First-principles data

orthorhombic AlB2N3 [Imm2, no. 44], +1.5% shear strain between [010] and [001]; GGA-PBE (remark: without LO-TO splitting); highest phonon wavenumber at q = 0 (without LO–TO splitting): 937 cm⁻¹
trigonal Sr2GeMnO6 [P-3m1, no. 164]; GGA-PBEsol (remark: not the ground state; without LO-TO splitting); highest phonon wavenumber at q = 0 (without LO–TO splitting): 668 cm⁻¹
tetragonal NiCuAl2 intermetallic [P4/mmm, no. 123], +1% biaxial strain in the (100) plane; MACE-MPA-0 (machine-learned potential) (remark: without LO-TO splitting); highest phonon wavenumber at q = 0 (without LO–TO splitting): 318 cm⁻¹
tetragonal HfMo3N4 (hafnium molybdenum nitride) [P4/mmm, no. 123]; MACE-MPA-0 (machine-learned potential) (remark: without LO-TO splitting); highest phonon wavenumber at q = 0 (without LO–TO splitting): 607 cm⁻¹
Sb2Se3, sheet; GGA-PBE (remark: without LO-TO splitting); highest phonon wavenumber at q = 0 (without LO–TO splitting): 204 cm⁻¹
hexagonal LaB2 (lanthanum boride) [P6/mmm, no. 191], +3% biaxial strain in the (11-20) plane; optB88-vdW (remark: without LO-TO splitting); highest phonon wavenumber at q = 0 (without LO–TO splitting): 741 cm⁻¹
Sn2FeNbO6 [P4/mmm]; SevenNet-l3i5 (machine-learned potential) (remark: without LO-TO splitting); highest phonon wavenumber at q = 0 (without LO–TO splitting): 691 cm⁻¹
hexagonal Cs3AuSe (cesium gold selenide) [P63/mmc, no. 194]; PET-OMAD-S (machine-learned potential) (remark: without LO-TO splitting); highest phonon wavenumber at q = 0 (without LO–TO splitting): 149 cm⁻¹